{"compound": "HfO2", "space_group": "Pca21", "system": "Si on Hf's site next to interstitial H, in its lowest form at each charge", "method": "HSE", "remark": "not checked against measurements", "min eig(Pij), elastic dipole tensor, q = +1, EF − E_VBM = 0 (positive for expansion) [eV]": -14.0, "intermediate principal value of the elastic dipole tensor (positive = expansive) for charge state +1, Fermi level at the VBM [eV]": -3.5, "highest principal component of the elastic dipole tensor, P_max (charge state +1, Fermi level at the valence band maximum, positive for expansion of the host) [eV]": 10.7}
{"compound": "4H-SiC", "system": "V_C–H_i complex, global-minimum configuration found for each charge state", "method": "DD-r2SCAN", "remark": "not checked against measurements", "min eig(Pij), elastic dipole tensor, q = +3, EF − E_VBM = 0 (positive for expansion) [eV]": -1.6, "intermediate principal value of the elastic dipole tensor (positive = expansive) for charge state +3, Fermi level at the VBM [eV]": 7.2, "highest principal component of the elastic dipole tensor, P_max (charge state +3, Fermi level at the valence band maximum, positive for expansion of the host) [eV]": 9.1}
{"compound": "bixbyite In2O3", "space_group": "Ia-3, #206", "system": "S_O–V_O complex, at the energy minimum of the migration path", "method": "r²SCAN", "remark": "a rival form or path lies close; not checked against measurements", "min eig(Pij), elastic dipole tensor, q = +2, EF − E_VBM = 0 (positive for expansion) [eV]": 4.0, "intermediate principal value of the elastic dipole tensor (positive = expansive) for charge state +2, Fermi level at the VBM [eV]": 12.4, "highest principal component of the elastic dipole tensor, P_max (charge state +2, Fermi level at the valence band maximum, positive for expansion of the host) [eV]": 20.4}
{"compound": "diamond cubic Si", "system": "Ti_Si, global-minimum configuration found for each charge state", "method": "r²SCAN", "min eig(Pij), elastic dipole tensor, q = -1, EF − E_VBM = 0 (positive for expansion) [eV]": 4.3, "intermediate principal value of the elastic dipole tensor (positive = expansive) for charge state -1, Fermi level at the VBM [eV]": 4.3, "highest principal component of the elastic dipole tensor, P_max (charge state -1, Fermi level at the valence band maximum, positive for expansion of the host) [eV]": 7.6}
{"compound": "quartz (SiO2)", "space_group": "P3_221, #154", "system": "Pt_i, global-minimum configuration found for each charge state", "method": "DD-r2SCAN", "remark": "not checked against measurements", "minimum principal component of the elastic dipole tensor for q = 0 (positive = expansive) [eV]": 1.0, "intermediate eigenvalue of the elastic dipole tensor in charge state 0 (positive for lattice expansion) [eV]": 6.5, "largest principal value of the elastic dipole tensor in charge state 0 (positive for lattice expansion) [eV]": 9.2}
{"compound": "β-Ga2O3", "system": "V_Ga–H_i complex, global-minimum configuration found for each charge state", "method": "r²SCAN", "remark": "the supercell may bias an open shell's anisotropy; not checked against measurements", "min eig(Pij), elastic dipole tensor, q = -1, EF − E_VBM = 0 (positive for expansion) [eV]": -11.7, "intermediate principal value of the elastic dipole tensor (positive = expansive) for charge state -1, Fermi level at the VBM [eV]": -4.3, "highest principal component of the elastic dipole tensor, P_max (charge state -1, Fermi level at the valence band maximum, positive for expansion of the host) [eV]": 5.1}
{"compound": "B20 CoSi", "system": "Rh_Co", "method": "RPBE", "remark": "not checked against measurements", "P_min, lowest principal value of the elastic dipole tensor Pij (P > 0 for expansion) [eV]": 6.4, "intermediate principal elastic dipole component (sign convention: positive = expansive) [eV]": 6.4, "largest principal value of the elastic dipole tensor (positive for lattice expansion) [eV]": 7.6}
{"compound": "InGaZnO4 (indium gallium zinc oxide)", "space_group": "P2/m, #10", "system": "Al_Ga–N_O complex, no cation disorder, lowest-energy defect geometry at each charge", "method": "HSE", "remark": "the pair may not be bound; the supercell may bias an open shell's anisotropy; not checked against measurements", "minimum principal component of the elastic dipole tensor for q = 0 (positive = expansive) [eV]": -2.1, "intermediate eigenvalue of the elastic dipole tensor in charge state 0 (positive for lattice expansion) [eV]": -1.0, "largest principal value of the elastic dipole tensor in charge state 0 (positive for lattice expansion) [eV]": -0.8}
{"compound": "ordered Hf0.5Zr0.5O2", "space_group": "Pc, #7", "system": "F_O–V_O complex, ordered alloy, lowest-energy configuration for each charge state", "method": "DD-r2SCAN", "remark": "not checked against measurements", "min eig(Pij), elastic dipole tensor, q = -3, EF − E_VBM = 0 (positive for expansion) [eV]": -4.3, "intermediate principal value of the elastic dipole tensor (positive = expansive) for charge state -3, Fermi level at the VBM [eV]": 15.3, "highest principal component of the elastic dipole tensor, P_max (charge state -3, Fermi level at the valence band maximum, positive for expansion of the host) [eV]": 22.1}
{"compound": "monoclinic ZrO2", "space_group": "P21/c", "system": "interstitial H, in the lowest form on its migration path", "method": "r²SCAN", "remark": "a rival form or path lies close; not checked against measurements", "min eig(Pij), elastic dipole tensor, q = +1, EF − E_VBM = 0 (positive for expansion) [eV]": -2.4, "intermediate principal value of the elastic dipole tensor (positive = expansive) for charge state +1, Fermi level at the VBM [eV]": 0.2, "highest principal component of the elastic dipole tensor, P_max (charge state +1, Fermi level at the valence band maximum, positive for expansion of the host) [eV]": 5.1}
{"compound": "cubic Y2O3", "space_group": "Ia-3, #206", "system": "N_O, global-minimum configuration found for each charge state", "method": "r²SCAN", "remark": "the supercell may bias an open shell's anisotropy; not checked against measurements", "minimum principal component of the elastic dipole tensor for q = 0 (positive = expansive) [eV]": 0.7, "intermediate eigenvalue of the elastic dipole tensor in charge state 0 (positive for lattice expansion) [eV]": 2.6, "largest principal value of the elastic dipole tensor in charge state 0 (positive for lattice expansion) [eV]": 4.7}
{"compound": "wurtzite BeO", "system": "V_O–V_O complex, global-minimum configuration found for each charge state", "method": "HSE", "remark": "not checked against measurements", "minimum principal component of the elastic dipole tensor for q = 0 (positive = expansive) [eV]": -5.7, "intermediate eigenvalue of the elastic dipole tensor in charge state 0 (positive for lattice expansion) [eV]": -5.1, "largest principal value of the elastic dipole tensor in charge state 0 (positive for lattice expansion) [eV]": -5.1}
{"compound": "fluorite-type CoSi2", "space_group": "Fm-3m", "system": "interstitial H, in the lowest form on its migration path", "method": "RPBE", "remark": "not checked against measurements", "P_min, lowest principal value of the elastic dipole tensor Pij (P > 0 for expansion) [eV]": 0.2, "intermediate principal elastic dipole component (sign convention: positive = expansive) [eV]": 4.0, "largest principal value of the elastic dipole tensor (positive for lattice expansion) [eV]": 4.0}
{"compound": "C54 TiSi2", "space_group": "Fddd, #70", "system": "B_Si", "method": "r²SCAN", "remark": "not checked against measurements", "P_min, lowest principal value of the elastic dipole tensor Pij (P > 0 for expansion) [eV]": -7.4, "intermediate principal elastic dipole component (sign convention: positive = expansive) [eV]": -4.6, "largest principal value of the elastic dipole tensor (positive for lattice expansion) [eV]": -4.2}
{"compound": "wurtzite ZnO", "space_group": "P6_3mc, #186", "system": "Hf_i, at the energy minimum of the migration path", "method": "HSE", "remark": "not checked against measurements", "min eig(Pij), elastic dipole tensor, q = +4, EF − E_VBM = 0 (positive for expansion) [eV]": 20.5, "intermediate principal value of the elastic dipole tensor (positive = expansive) for charge state +4, Fermi level at the VBM [eV]": 30.2, "highest principal component of the elastic dipole tensor, P_max (charge state +4, Fermi level at the valence band maximum, positive for expansion of the host) [eV]": 32.4}
{"compound": "wurtzite AlN", "system": "Sn_i, at the energy minimum of the migration path", "method": "HSE", "remark": "depends on the cell's size; a rival form or path lies close; not checked against measurements", "minimum principal component of the elastic dipole tensor for q = 0 (positive = expansive) [eV]": 31.1, "intermediate eigenvalue of the elastic dipole tensor in charge state 0 (positive for lattice expansion) [eV]": 37.2, "largest principal value of the elastic dipole tensor in charge state 0 (positive for lattice expansion) [eV]": 42.0}
{"compound": "bixbyite Sc2O3", "system": "F_O, global-minimum configuration found for each charge state", "method": "DD-r2SCAN", "remark": "the supercell may bias an open shell's anisotropy; not checked against measurements", "minimum principal component of the elastic dipole tensor for q = 0 (positive = expansive) [eV]": 3.4, "intermediate eigenvalue of the elastic dipole tensor in charge state 0 (positive for lattice expansion) [eV]": 4.5, "largest principal value of the elastic dipole tensor in charge state 0 (positive for lattice expansion) [eV]": 5.0}
{"compound": "Al", "space_group": "Fm-3m", "system": "Pd on Al's site next to a vacancy of Al, in the lowest form on its migration path", "method": "r²SCAN", "remark": "a rival form or path lies close; the same calculation in PBEsol missed its lab check", "P_min, lowest principal value of the elastic dipole tensor Pij (P > 0 for expansion) [eV]": -6.0, "intermediate principal elastic dipole component (sign convention: positive = expansive) [eV]": -4.3, "largest principal value of the elastic dipole tensor (positive for lattice expansion) [eV]": -3.9}
{"compound": "diamond-cubic Ge", "space_group": "Fd-3m", "system": "interstitial Ge, in its lowest form at each charge", "method": "r²SCAN", "minimum principal component of the elastic dipole tensor for q = 0 (positive = expansive) [eV]": 7.7, "intermediate eigenvalue of the elastic dipole tensor in charge state 0 (positive for lattice expansion) [eV]": 9.3, "largest principal value of the elastic dipole tensor in charge state 0 (positive for lattice expansion) [eV]": 15.9}
{"compound": "alpha-Al2O3", "space_group": "R-3c", "system": "Sn on Al's site, in its lowest form at each charge", "method": "DD-r2SCAN", "remark": "not checked against measurements", "min eig(Pij), elastic dipole tensor, q = +1, EF − E_VBM = 0 (positive for expansion) [eV]": 12.9, "intermediate principal value of the elastic dipole tensor (positive = expansive) for charge state +1, Fermi level at the VBM [eV]": 12.9, "highest principal component of the elastic dipole tensor, P_max (charge state +1, Fermi level at the valence band maximum, positive for expansion of the host) [eV]": 19.0}
{"compound": "theta-TaN", "space_group": "P-6m2, #187", "system": "Ge_Ta–V_Ta complex, at the energy minimum of the migration path", "method": "r²SCAN", "remark": "a rival form or path lies close; not checked against measurements", "P_min, lowest principal value of the elastic dipole tensor Pij (P > 0 for expansion) [eV]": -11.6, "intermediate principal elastic dipole component (sign convention: positive = expansive) [eV]": -2.2, "largest principal value of the elastic dipole tensor (positive for lattice expansion) [eV]": -2.2}
{"compound": "zincblende GaP", "system": "O_P–V_Ga complex, global-minimum configuration found for each charge state", "method": "DD-r2SCAN", "remark": "not checked against measurements", "min eig(Pij), elastic dipole tensor, q = -1, EF − E_VBM = 0 (positive for expansion) [eV]": -19.2, "intermediate principal value of the elastic dipole tensor (positive = expansive) for charge state -1, Fermi level at the VBM [eV]": -13.7, "highest principal component of the elastic dipole tensor, P_max (charge state -1, Fermi level at the valence band maximum, positive for expansion of the host) [eV]": -5.0}
{"compound": "wurtzite GaN", "space_group": "P6_3mc, #186", "system": "Sb_Ga, global-minimum configuration found for each charge state", "method": "HSEsol", "remark": "not checked against measurements", "minimum principal component of the elastic dipole tensor for q = 0 (positive = expansive) [eV]": 11.4, "intermediate eigenvalue of the elastic dipole tensor in charge state 0 (positive for lattice expansion) [eV]": 11.4, "largest principal value of the elastic dipole tensor in charge state 0 (positive for lattice expansion) [eV]": 20.2}
{"compound": "cubic InP", "space_group": "F-43m, #216", "system": "N_P–V_In complex, global-minimum configuration found for each charge state", "method": "r²SCAN", "min eig(Pij), elastic dipole tensor, q = -2, EF − E_VBM = 0 (positive for expansion) [eV]": -17.4, "intermediate principal value of the elastic dipole tensor (positive = expansive) for charge state -2, Fermi level at the VBM [eV]": -13.6, "highest principal component of the elastic dipole tensor, P_max (charge state -2, Fermi level at the valence band maximum, positive for expansion of the host) [eV]": -7.8}